## a-TiO2, reaction Ti-O + H2O → Ti-OH + H-O of one molecule with one Ti-O bond, one scissile bond of 1.88 Å selected for a low-lying transition state, with 5 O around the target Ti and 3 Ti around the leaving O, whose other bonds are at 101° and 127° to it
PBE0-D3(BJ) on r²SCAN+rVV10 geometries results
remark: a learned potential made the glass; the attacked bond doesn't fully break
theoretical gap of the cell at Γ (at the transition state): 5.00 eV
theoretical gap of the cell at Γ (in the product): 5.00 eV

## wurtzite AlN with B on 4.17% of the cation sites and Gd on 4.17% of the cation sites, stress-free, one quasi-random Al44B2Gd2N48 cell
DFT-HSE06 results
remark: not checked against measurements
lattice constant a: 3.113 Å
lattice constant c: 4.976 Å

## Ru (space group No. 194), Ir solute atom at an Ru lattice site, coherent TB on (10-12),
DFT-r2SCAN results
Bader charge of Ir (on the tighter site in the fault plane): -0.43 e
distance from Ir to its nearest atom (on the tighter site in the fault plane): 2.549 Å
Bader charge of Ir (far from the fault): -0.43 e
distance from Ir to its nearest atom (far from the fault): 2.649 Å
relaxation volume (far from the fault): 0.6 Å³

## amorphous multicomponent oxide with In, Ga and Zn cations in a mole ratio of 2:1:1, O atom (bonded to 1 In and 4 Zn; 3.73 Å from the defect) at an O vacancy (charge 0; the missing O was bonded to 2 In and 1 Ga; nearest metals Ga at 1.6 Å, In at 1.9 Å, In at 2.6 Å, Zn at 2.7 Å and Zn at 2.9 Å)
DFT-r2SCAN results
remark: such values missed their lab check; a learned potential made the glass
quadrupole coupling C_Q of ¹⁷O: 1.41 MHz
field-gradient asymmetry η: 0.30

## gas-phase protolysis MoH2Cp2 + HI → MoHCp2I + H2
r²SCAN-D4//ωB97X-D3(BJ) results
remark: the same calculation in ωB97M-V missed its lab check on activation energies
activation enthalpy at 298 K (from separated reactants, singlet path): 64.0 kJ/mol

## Pca2₁ HfO2 with Lu on 3.12% and Nb on 3.12% of the cation sites, fully relaxed at zero stress, one Hf30LuNbO64 special quasirandom structure, uniform switching path that exchanges the polar and spacer layers
DFT-r2SCAN results
remark: not checked against measurements
energy of the reversed state relative to the start, with the dopants left in place: 0.3 meV per formula unit
spontaneous polarization (half the charge switched along c): 52.0 μC/cm²

## bare Cu(111) slab, C atom (bonded to 3 H and Si; one of 3 alike) of intact adsorbed SiHMe3, surface concentration Γ = 1.14 nm⁻²
RPBE ΔSCF on r²SCAN+rVV10 geometries results
remark: its lab check passed, but had no case like this; the hole is probably overscreened in this small cell
core-level C 1s binding energy (from the Fermi level, calibrated to one measured line): 284.70 eV

## clean Pt(111) surface versus an a-SiO2 surface with 4.1 OH groups per nm², initial uptake of HfCl4 after the inhibitor acetylacetone (enol) (100 Pa; a full layer wherever it stays), P_prec = 10 Pa
transition-state theory on rev-vdW-DF2//r²SCAN+rVV10 (no better than guessing on published processes) results
remark: this method missed its lab check on sticking probabilities; first steps on ideal surfaces, not a film's selectivity; one patch of a glass that a learned potential made; the slab has a lower form; this approach missed its lab check on selectivity
log10 of the uptake rate on Pt(111) over that on SiO2 (150 °C): -2.8
log10 of the uptake rate on Pt(111) over that on SiO2 (250 °C): -2.7
log10 of the uptake rate on Pt(111) over that on SiO2 (350 °C): -2.3

## polar o-ZrO2 with 6.25% of the cations replaced by Sc and 1.56% of the O sites left vacant as compensation, (111) film with εxx = εyy = +2% in the film plane, one Zr30Sc2O63 SQS supercell, all polar units switched together via the tetragonal phase
DFT-r2SCAN results
remark: not checked against measurements
switching barrier: 24.1 meV per formula unit
energy of the reversed state relative to the start, with the dopants left in place: 8.0 meV per formula unit
spontaneous polarization (half the charge switched along c): 41.4 μC/cm²

## atomic Cl adsorbed on bare GaN(10-10), coverage 1.01 per nm²
RPBE-D3//r²SCAN+rVV10 results
remark: not checked against measurements
adsorption energy (negative if bound): -2.62 eV
adsorption energy (against half a free Cl2 molecule): -1.33 eV

## amorphous multicomponent oxide with In, Ga and Zn cations in a mole ratio of 2:2:1, O atom (bonded to 2 In and 1 Ga; 3.76 Å from the defect) at interstitial H (charge -1; as H on metal; nearest metals Ga at 1.8 Å, Zn at 1.9 Å, In at 2.0 Å, Ga at 3.3 Å and Zn at 3.7 Å)
HSE06 on r²SCAN geometries results
remark: such values missed their lab check; a learned potential made the glass; usually not the lowest form at this charge
quadrupole coupling C_Q of ¹⁷O: 5.41 MHz

## CF3CHO adsorbed on the Ir(211) surface
rev-vdW-DF2 results
zero-point energy change on adsorption: 0.03 eV
net Bader charge on the adsorbate: -0.56 e
work function change on adsorption (one adsorbate per 1.09 nm²): 0.30 eV
highest harmonic wavenumber of the adsorbate: 2853 cm-1

## GaAs (F-43m) with Sn on 3.7% of the Ga sites (8.1×10²⁰ cm⁻³), periodic array of neutral dopants, at the undoped r2SCAN lattice, no spin-orbit coupling
LAK on r²SCAN geometries results
remark: not checked against measurements
energy of the conduction valley at L relative to the band edge (undoped host): 0.272 eV
change on doping in the energy of the conduction valley at L relative to the band edge: 0.008 eV

## low-density amorphous InGaZnO4 (5.53 g/cm³), O atom (of a hydroxyl; neighbours Zn at 1.87 Å (which has 4 O), Zn at 1.93 Å (4 O); H at 0.989 Å; 0.99 Å from the defect) at interstitial H (charge +1; as a hydroxyl; nearest metals Zn at 2.4 Å, Zn at 2.5 Å, Zn at 2.7 Å, In at 3.1 Å and Ga at 3.4 Å)
HSE06 ΔSCF on r²SCAN geometries results
remark: a learned potential made the glass; includes a lasting rearrangement of the glass; without the cell's charged background, about 0.2 eV higher per unit of positive charge
core-level O 1s binding-energy shift (relative to its element's mean in the defect-free film): 0.58 eV

## gaseous CuCl(PMe3), name: chloro(trimethylphosphine)copper
ωB97M-V//ωB97X-D3(BJ) results
Cl 3p share of the orbital emptied by vertical ionization: 56 %
Cu 3d share of the orbital emptied by vertical ionization: 41 %
root-mean-square radius of the orbital emptied by vertical ionization: 1.6 Å

## bare 4H-SiC(11-20)
HSE06//r²SCAN+rVV10 results
remark: a thin slab's edges, which may be those of its other face
valence band maximum relative to the vacuum level: -5.95 eV
conduction band minimum relative to the vacuum level: -4.39 eV

## first transition state in the aqueous cleavage of the Si-N bond of Si(OH)-NH at a corner of the cage Si4(NH)6, whose other corners bear H (a cluster model of silicon nitride) by water (helped by H3PO4), 3 further explicit waters, etchant at 1 mol/L, associative path; at this point: Si-O forms
ωB97M-V/SMD//B3LYP-D4 results
Si-N Wiberg bond order (bond to the leaving group): 0.74
intrinsic atomic orbital charge on the central Si: 1.77 e
intrinsic atomic orbital charge on the leaving N: -1.18 e
Si-O Wiberg bond order (forming bond): 0.13

## amorphous indium zinc oxide with an atomic In:Zn ratio of 1:2, Zn atom (neighbours O at 1.95, 2.00 and 2.06 Å; H at 1.60 Å; nearest metal Zn at 2.71 Å; 1.6 Å from the defect) at an O vacancy holding one H (charge -1; as H on metal; the missing O was bonded to 1 In and 3 Zn; nearest metals In at 1.9 Å, Zn at 1.9 Å, Zn at 2.3 Å, Zn at 2.4 Å and Zn at 3.6 Å)
LAK on r²SCAN geometries results
remark: such values missed their lab check; a learned potential made the glass; it may ionize in a larger cell; metals trap two of the electrons, and in HSE06 such forms are almost never as stable as charge +1
quadrupole coupling C_Q of ⁶⁷Zn: 22.5 MHz
field-gradient asymmetry η: 0.65

## B4 zinc oxide, substitutional K impurity at the Zn site, μ_tot(q = 0) = 1 μB, μ_tot(q = -1) = 0 μB
HISS results
mass-weighted displacement ΔQ between the charge states (0/-1): 3.19 amu^½ Å
largest displacement of an atom between the charge states (0/-1): 0.21 Å

## reaction ZrCl3(NCO)(g) + e⁻ → ZrCl3⁺(g) + NCO(g) + 2e⁻
B2GP-PLYP-D3(BJ)//ωB97X-D3(BJ) results
remark: not checked against measurements
thermochemical threshold energy at 0 K: 13.03 eV

## beta-Si3N4 (space group P63/m), interstitial Mg
DFT-HSE06 results
remark: a lower state may be missing; the host's gap may be too narrow; this method missed its lab check
transition level above valence band (+2/+1): 4.17 eV
transition level below conduction band (+2/+1): 1.59 eV
transition level above valence band (+1/0): 4.58 eV
transition level below conduction band (+1/0): 1.18 eV

## aqueous cleavage of the P-O bond of PO(OH)2-OPO(OH)2 (a cluster model of phosphosilicate glass) by F⁻, 3 further explicit waters, etchant at 1 mol/L, an alternative to the lowest path found, dissociative path
ωB97M-V/C-PCM//B3LYP-D4 results
remark: this method missed its lab check; rough, as a constrained structure stands in for a saddle
Gibbs energy barrier at 25 °C (largest rise from the reactants or any minimum reached first): 106.7 kJ/mol

## gas-phase dissociative electron attachment e⁻ + SnCl2(OtBu) → SnCl2⁻ + OtBu
r²SCAN-D4//ωB97X-D3(BJ) results
remark: not checked against measurements
thermochemical threshold energy at 0 K: -0.20 eV

## CH2CCHCC on a ScSi(010) surface terminated by both Sc and Si atoms (indexed with c < a < b)
rev-vdW-DF2 results
net Bader charge on the adsorbate: -2.50 e
work function change on adsorption (one adsorbate per 1.16 nm²): 0.54 eV
highest harmonic wavenumber of the adsorbate: 3013 cm-1

## gas-phase dissociative electron attachment e⁻ + BCl2(OiPr) → BCl(OiPr) + Cl⁻
ωB97M-V//ωB97X-D3(BJ) results
remark: not checked against measurements
thermochemical threshold energy at 0 K: 1.65 eV

## wurtzite InN (space group P63mc), interstitial Cl
DD-RSH-CAM results
distance from the Cl atom to its nearest neighbour, N (charge +1): 1.74 Å

## antipolar o-Hf0.5Zr0.5O2 (Pbca) with Ge substituted at 6.25% of the cation sites, 0% biaxial strain relative to the polar phase's (111) plane, lowest-energy orientation for this phase, one Hf15Zr15Ge2O64 SQS cell
DFT (LDA) results
remark: not checked against measurements
energy relative to the polar Pca21 film: 5.7 meV per formula unit

## clean (010) facet of β-Ga2O3, reaction Ga* + CH3COOH(g) → Ga(CH3COO)* + H* (on O) at a top Ga atom (originally bonded to 3 O), in-plane supercell area: 1.37 nm2
HSE06-D3(BJ)//r²SCAN+rVV10 results
remark: not checked against measurements; the surface is metastable, as it has a lower form
reaction energy of the ligand's uptake: -3.51 eV

## HF attack on a Sn(OH)3-OSn(OH)3 cluster representing SnO2 with Sn–O bond rupture in aqueous medium, 4 additional explicit H₂O, etchant at 1 mol L⁻¹, path starting with binding of the new group at the metal center
LC-ωPBE-D3(BJ)/SMD//B3LYP-D4 results
remark: this method missed its lab check; the change with temperature is unreliable; the metal has fewer neighbors than in many solids, so may react far more easily than its film; the metal may hold too few waters; ωB97M-V's barriers on metals are below measured ones; forms with a further bridge, which can be much lower, were left out
log10 of the Eyring rate per bond in s⁻¹ (80 °C, 1 mol/L of etchant): 3.9

## Cl substituting for Ru at the Σ3 (111)[1-10] symmetric tilt grain boundary in CsCl-type RuAl, 1.62 solute atoms per nm²
PBEsol + Landauer transport results
remark: the same calculation in r2SCAN missed its lab check on pure metals' clean boundaries; the functionals differ widely on the added resistance; may not be converged
specific resistance added to the clean boundary's: -0.010 fΩ m²
specific resistance: 1.49 fΩ m²
mean electron reflection probability: 67.3 %
Landauer conductance per area: 0.4521 ×10¹⁵ S/m²

## Si, Ga-C pair (Ga_Si–C_i), total magnetic moment 1 μB for q = 0 and 0 μB for q = -1, metastable configuration at q = 0
DD-r²SCAN results
remark: such values missed their lab check
vertical emission energy if radiative (electron capture at charge 0): 0.37 eV
vertical photoionization energy (electron release from charge -1): 0.58 eV
vertical emission energy if radiative (hole capture at charge -1): 0.57 eV
vertical photoionization energy (hole release from charge 0): 0.78 eV

## ZnO:B (P63mc, [B] = 1.2×10²¹ cm⁻³, 2.78% of Zn sites), neutral dopants in a periodic supercell, undoped r2SCAN lattice parameters, without SOC
DFT-r2SCAN results
remark: not checked against measurements
shift of the valence band edge on doping (aligned at the host's cores): -0.043 eV
spectral weight kept by the valence band edge: 85 %
share of the valence band edge on B: 0.0 %
shift of the conduction band edge on doping (aligned at the host's cores): -0.092 eV
spectral weight kept by the conduction band edge: 97 %
share of the conduction band edge on B: 0.8 %